Task: estimate the r2SCAN meta-GGA result for MgPd5As in P4/mmm, No. 123 (remark: metallic, and in good metals electrons carry most of the heat).
Answer: bulk over shear modulus 2.57, longitudinal sound speed 4.88 km/s, transverse sound speed 2.47 km/s, mean sound speed 2.77 km/s, Debye temperature 329 K and minimum lattice thermal conductivity 0.87 W/(m K)

Q: What does r2SCAN meta-GGA give for Si3As4 in P-43m?
A: The bulk over shear modulus is 1.42, the longitudinal sound speed is 5.50 km/s, the transverse sound speed is 3.32 km/s, the mean sound speed is 3.67 km/s, the Debye temperature is 392 K and the minimum lattice thermal conductivity is 0.87 W/(m K).

Q: What does r2SCAN meta-GGA give for Rb2IrF6 in P-3m1?
A: The bulk over shear modulus is 2.21, the longitudinal sound speed is 2.97 km/s, the transverse sound speed is 1.58 km/s, the mean sound speed is 1.76 km/s, the Debye temperature is 207 K and the minimum lattice thermal conductivity is 0.53 W/(m K).

Q: What does r2SCAN meta-GGA give for TaCoRuPt in Pmmm, No. 47 (remark: metallic, and in good metals electrons carry most of the heat)?
A: The bulk over shear modulus is 1.87, the longitudinal sound speed is 5.29 km/s, the transverse sound speed is 2.96 km/s, the mean sound speed is 3.29 km/s, the Debye temperature is 405 K and the minimum lattice thermal conductivity is 1.1 W/(m K).